First-principles data

Within ωB97M-V/SMD//B3LYP-D4, the aqueous cleavage of the Si-Ge bond of SiH(GeH3)(OH)-GeH3 (a cluster model of SiGe) by OH⁻ with N(CH3)4⁺ (3 further explicit waters, etchant at 1 mol/L, its parts already together, associative path) (remark: this method missed its lab check; ωB97M-V's barriers for Ge and SiGe are far above those from measured etch rates) is found to have a Gibbs energy barrier at 25 °C (largest rise from the reactants or any minimum reached first) of 59.5 kJ/mol and a log10 of the Eyring rate per bond in s⁻¹ (25 °C, 1 mol/L of preassociated etchant) of 2.4.
an O vacancy near the interface of amorphous SiO2 on β-Ga2O3(-201) (3.8 Å into the β-Ga2O3 from interface 2, at a site bonded to 3 Ga) was studied in hybrid DFT (HSE06) (remark: one site in one model; this method missed its lab check), where its isotropic Ga-69 hyperfine coupling of the atom with the most spin (charge state +1) equals 1200.3 MHz.
Within LAK on r2SCAN geometries, an O atom (bonded to 2 Ga and 1 Zn; 2.48 Å from the defect) at an O vacancy holding two H (charge +2; as one H on metal and a hydroxyl; the missing O was bonded to 2 Ga and 1 Zn; nearest metals Ga at 1.8 Å, Ga at 2.1 Å, Zn at 2.5 Å, Ga at 2.9 Å and Ga at 3.1 Å) in amorphous gallium-zinc oxide (5:1 Ga:Zn) (remark: such values missed their lab check; a learned potential made the glass) is found to have a quadrupole coupling C_Q of ¹⁷O of 4.92 MHz.
polar orthorhombic (Pca21) ZrO2 with Er on 6.25% of the cation sites and compensating vacancies on 1.56% of the O sites ((001) film at +2% biaxial strain, one quasi-random Zr30Er2O63 cell, lowest unconstrained path found for polarization reversal in 32 formula units) was studied in DFT (PBEsol) (remark: not checked against measurements; the path passes a structure below both polar states; its saddle is one of uniform reversal), where its switching barrier equals 9.9 meV per formula unit.
one Sr atom on free-standing monolayer 1T-PtS2 with two S vacancies, one in each face and as close as they can be was studied in RPBE on r2SCAN+rVV10 geometries (remark: not checked against measurements; the empty opening is metastable), where its barrier to pass through the sheet from where it lands equals 2.55 eV.
one Pb atom on free-standing monolayer 1T-PtSe2 with two Se vacancies, one in each face and as close as they can be was studied in rev-vdW-DF2 on r2SCAN+rVV10 geometries (remark: not checked against measurements; leaving the opening costs more), where its barrier to pass through the sheet from where it lands equals 1.34 eV.
Within r2SCAN-D4/SMD//B3LYP-D4, the aqueous cleavage of the Ge-Si bond of GeH(SiH3)(OH)-SiH3 (a cluster model of SiGe) by water (helped by H3PO4) (3 further explicit waters, etchant at 1 mol/L, an alternative to the lowest path found, dissociative path) (remark: this method missed its lab check; ωB97M-V's barriers for Ge and SiGe are far above those from measured etch rates) is found to have a Gibbs energy barrier at 25 °C (largest rise from the reactants or any minimum reached first) of 172.9 kJ/mol.
Within r2SCAN+rVV10, a gain peak (mostly the antisymmetric C-H stretch of CH3 bonded to Si; the lower in wavenumber of 2 such) in the infrared difference spectrum (after less before, reacting groups only, field normal to the surface, 20 cm-1 line width) of the step O-H* + SiMe3(NMe2) → O-SiMe3* + HNMe2 on hydroxylated bixbyite-phase Y2O3(111) with 3.1 × 10¹⁴ bridging OH per cm² (slab model with a cell area of 1.9 nm²) (remark: such values missed their lab check in r2SCAN+rVV10; the product may have lower forms) is found to have a harmonic wavenumber of 3025 cm-1.